First-principles data

- orthorhombic Ir2VTiO8 [No. 71]: DFT-r2SCAN (remark: without LO-TO splitting) highest phonon wavenumber at q = 0 (without LO–TO splitting) 759 1/cm
- tetragonal AlRh2Ti [No. 123]: DFT (LDA) mean atomic volume 13.6 A^3/atom
- rhombohedral AuK3C4N4 [No. 161]: DFT-PBEsol minimum optical phonon frequency ω_min at the Γ point (imaginary modes negative) 33.06 1/cm, direction-averaged optical dielectric constant 2.686, long-wavelength refractive index n∞ averaged over polarisation directions 1.639, linear birefringence (e-ray index minus o-ray index) -0.017
- cubic Fe2Gd [No. 216]: DFT-HSE06 density of states within about 0.2 eV of the Fermi energy 1.020 states/eV per atom, spin polarization ratio near the Fermi energy -77.87 %, largest local magnetic moment (spin contribution) 7.993 μB